At the PBEsol on r2SCAN geometries level, P at an Ta site in a-Ir45Ta55 (site-averaged) (remark: the same calculation in r2SCAN missed its lab check; a learned potential made the glass; only 1 site gave a value; sites were chosen for an easy hop of the host's atom) shows an activation energy of the vacancy hop relative to Ta's own (barrier difference less binding) of 0.65 eV.

According to ωB97X-D3(BJ), the complex of Sn(CH3)3Cl with Al(CH3)Cl2 formed when Sn(CH3)4 and AlCl3 exchange ligands in the gas phase (S = 0) has an entropy at 298 K and 1 bar relative to the separated reactants of -143.0 J/(mol K) and a total Hirshfeld charge on the first reactant's atoms of 0.17 e.

According to ωB97M-V//ωB97X-D3(BJ), the gas-phase dissociation Pt(MeCp)Me2(NH2)⁺ → Pt(MeCp)Me2 + NH2⁺ (remark: not checked against measurements) has a dissociation energy at 0 K of 6.34 eV.

At the LAK on r2SCAN geometries level, a Zn atom (bonded to 4 O; 2.60 Å from the defect) at interstitial H (charge -1; as a hydroxyl; nearest metals Ga at 2.3 Å, Zn at 2.4 Å, Zn at 2.6 Å, Zn at 2.7 Å and Zn at 3.0 Å) in amorphous Ga-Zn-O with Ga:Zn = 1:2 (remark: such values missed their lab check; a learned potential made the glass; metals trap two of the electrons, and in HSE06 such forms are almost never as stable as charge +1; includes a lasting rearrangement of the glass) shows a quadrupole coupling C_Q of ⁶⁷Zn of -27.0 MHz.

At the PBEsol on HSE06 geometries level, the magnesium-calcium pair (Mg_Ga–Ca_Ga) in GaN (charge -1, spin 1/2, about Cs symmetry, nucleus: Mg with 4 N at 2.01 to 2.09 Å, part of the defect, 2.09 Å from the atom with the most spin) (remark: the isotropic part lacks core polarization) shows an isotropic ²⁵Mg hyperfine coupling a of 2.93 MHz and an axial ²⁵Mg hyperfine coupling b (A∥ = a + 2b) of -0.21 MHz.

According to r2SCAN, heavily doped GaSb (F-43m) with 3.12% substitution of Sb by Te ([Te] = 5.5×10²⁰ cm⁻³) (neutral dopant superlattice, r2SCAN+rVV10 cell parameters of the undoped host) (remark: not checked against measurements) has a change from spin-orbit coupling in the Fermi level's depth in the band (undoped host with as many electrons in rigid bands) of -0.003 eV.

At the PBE0-D3(BJ)/SMD//B3LYP-D4 level, aqueous-phase H3PO4 attack cleaving the Hf–N linkage of the HfF3-NHHf(OH)3 cluster representing an oxidized hafnium nitride surface (explicit solvation by 3 further H2O, 1 mol dm⁻³ etchant, mechanism in which the metal first coordinates the new ligand) (remark: this method missed its lab check; the change with temperature is unreliable; the metal has fewer neighbors than in many solids, so may react far more easily than its film; the metal may hold too few waters; ωB97M-V's barriers on metals are below measured ones; forms with a further bridge, which can be much lower, were left out) shows a log10 of the Eyring rate per bond in s⁻¹ (80 °C, 1 mol/L of etchant) of 3.4 and a log10 of the Eyring rate per bond in s⁻¹ (160 °C, 1 mol/L of etchant) of 5.2.

According to r2SCAN+rVV10//rev-vdW-DF2, the reaction Co(acac)2* → Co(CH3C(O)CHC(CH2)O)(acac)* + H* on Co/Si-terminated CoSi(100) precovered with 5.1 CH3 per nm² (1.56 nm² cell, acac: acetylacetonate) (remark: the same calculation in rev-vdW-DF2 missed its lab check on clean surfaces' barriers; the energy of spin polarization is rev-vdW-DF2's; the slab's lower magnetic state isn't used; may be off by tenths of an eV, from the treatment of spin; may be bound too weakly, as this method favours another spin) has an activation barrier from the adsorbed reactant of 0.87 eV.